First-principles data

Calculations on monoclinic Sr₂Rh₂Si (space group C2/c) with r2SCAN yield an average interband contribution to Im(ε) in the 800–2500 nm range of 23.

With r2SCAN, we obtain for monoclinic HfPd₅ (space group C2/m) an average interband contribution to Im(ε) in the 800–2500 nm range of 34.